hybrid DFT (HSE06) run on rhombohedral V3Ru3Ga2 (space group R3m) finished: mean atomic volume = 13.2 Å^3/atom
MS-PBEl run on rhombohedral OsNiF6 (space group R-3) finished: net magnetic moment μ = 0.50 μ_B/atom
MACE-MPA-0 (machine-learned potential) run on monoclinic LuTaN2O (space group P2_1/c) finished: mean atomic volume = 12.5 Å^3/atom
hybrid DFT (HSE06) run on monoclinic FePt2Pd6 (space group C2/m) finished: calculated bandgap = 0.00 eV
DFT-PBEsol run on tetragonal Al2CS (space group P-4m2) finished: conduction-band effective mass = 0.26 m0
r²SCAN+rVV10 run on triclinic SbPbF7 (space group P-1), external pressure of 1 GPa finished: mean atomic volume = 13.2 Å^3/atom
DFT-PBEsol run on Rb2TeSeS4 (space group P1), +2.4% uniaxial strain along [001], other dimensions held finished: conduction-band effective mass = 0.81 m0
HSE06+D3 run on monoclinic BiSb3S2Se2Te2 (space group Pm), -2.4% uniaxial deformation along [100] finished: calculated bandgap = 0.68 eV